Computed values

hexagonal CuRb4PBr3 (P-6m2) by DFT (PBEsol) => density of states N(E) averaged over approximately E_F ± 0.2 eV 0.234 states/eV per atom, spin polarization near the Fermi level 9.14 %, largest atomic spin magnetic moment 0.053 Bohr magnetons
YAuCu4 (F-43m) by DFT (PBEsol) => density of states N(E) averaged over approximately E_F ± 0.2 eV 0.565 states/eV per atom
tetragonal intermetallic ZnCdAl (P4mm), uniaxial [110] strain of -3%, laterally clamped by DFT-LDA => density of states N(E) averaged over approximately E_F ± 0.2 eV 0.249 states/eV per atom, mean Fermi speed 10.81 10⁵ m/s, total energy per atom referenced to zero strain 6.750 meV atom⁻¹, uniaxial stress (+ tensile, − compressive) -4.671 GPa
orthorhombic intermetallic MoAl (Cmmm) by r2SCAN meta-GGA => density of states N(E) averaged over approximately E_F ± 0.2 eV 0.526 states/eV per atom, mean Fermi speed 7.023 10⁵ m/s
alpha-stannous oxide (P4/nmm), -2.25% biaxial strain parallel to (001), zero out-of-plane strain by PBE+D3(BJ) => density of states N(E) averaged over approximately E_F ± 0.2 eV 0.069 states/eV per atom, total energy per atom referenced to zero strain 9.986 meV atom⁻¹, half-trace of the in-plane stress tensor (compression negative) -4.214 GPa
rutile vanadium dioxide (P42/mnm) by r2SCAN meta-GGA => density of states N(E) averaged over approximately E_F ± 0.2 eV 0.454 states/eV per atom, spin polarization near the Fermi level 100 %
Si4GeSn3 (Cmm2) by revTPSS => density of states N(E) averaged over approximately E_F ± 0.2 eV 0.040 states/eV per atom
monoclinic ZrTa3WC5 (zirconium tantalum tungsten carbide) (Cm), (010) biaxial strain, ε = +1.5% by r2SCAN meta-GGA => density of states N(E) averaged over approximately E_F ± 0.2 eV 0.314 states/eV per atom
simple cubic Bi (Pm-3m) by DFT (PBE) => density of states N(E) averaged over approximately E_F ± 0.2 eV 0.566 states/eV per atom, mean Fermi speed 16.36 10⁵ m/s
rhombohedral GeSi5C2 (R3m), (0001) biaxial strain, ε = +1% by DFT-LDA => density of states N(E) averaged over approximately E_F ± 0.2 eV 0.227 states/eV per atom
CdI2-type platinum diselenide, (0001) biaxial strain, ε = -1% by PBE+D3(BJ) => density of states N(E) averaged over approximately E_F ± 0.2 eV 0.246 states/eV per atom, mean Fermi speed 4.700 10⁵ m/s, total energy per atom referenced to zero strain 2.489 meV atom⁻¹, half-trace of the in-plane stress tensor (compression negative) -1.941 GPa
ZrSnSe4, sheet by DFT (PBE) => density of states N(E) averaged over approximately E_F ± 0.2 eV 0.194 states/eV per atom
ZrWTe4 (P2/m) by optB88-vdW => density of states N(E) averaged over approximately E_F ± 0.2 eV 0.684 states/eV per atom
tetragonal HgPbSSe (P4/mmm) by DFT (PBEsol) => density of states N(E) averaged over approximately E_F ± 0.2 eV 0.263 states/eV per atom, mean Fermi speed 6.447 10⁵ m/s
monoclinic GeSi4C5 (Cm), (100) biaxial strain, ε = +4.5% by r2SCAN meta-GGA => density of states N(E) averaged over approximately E_F ± 0.2 eV 0.072 states/eV per atom, total energy per atom referenced to zero strain 44.49 meV atom⁻¹, half-trace of the in-plane stress tensor (compression negative) 14.52 GPa
rock-salt scandium bismuthide (Fm-3m) by r²SCAN+rVV10 => density of states N(E) averaged over approximately E_F ± 0.2 eV 0.158 states/eV per atom, mean Fermi speed 6.410 10⁵ m/s